{"formula": "orthorhombic Co4 In9 La11", "sg": "Cmmm", "xc": "PBE", "largest spin moment on one atom [μB]": 0.000}
{"formula": "tetragonal O4 Ta1 Ti1", "sg": "P-42_1m", "case": "(001) plane strained biaxially by -2.25%, remaining dimensions unchanged", "xc": "SCAN", "largest spin moment on one atom [μB]": 0.799}
{"formula": "orthorhombic F7 Na1 Ni2 Sr1", "sg": "Imma", "xc": "r2SCAN", "largest spin moment on one atom [μB]": 1.760}
{"formula": "cubic C1 Co1 Fe2 Mo3", "sg": "Fd-3m", "xc": "PBE", "largest spin moment on one atom [μB]": 1.320}
{"formula": "monoclinic Ca6 Mn2 Sn7", "sg": "C2/m", "xc": "PBE", "largest spin moment on one atom [μB]": 3.510}
{"formula": "GdH3O3", "sg": "P63/m", "case": "-1% biaxial strain in the (0001) plane", "xc": "PBE", "largest spin moment on one atom [μB]": 6.792, "energy relative to the unstrained cell [meV/atom]": 0.854, "mean in-plane stress, positive in tension [GPa]": -1.040}
{"formula": "skutterudite EuOs4Sb12", "xc": "PBE", "largest spin moment on one atom [μB]": 6.806}
{"formula": "S1 Se1 V1", "case": "two-dimensional structure", "xc": "PBEsol", "largest spin moment on one atom [μB]": 0.706}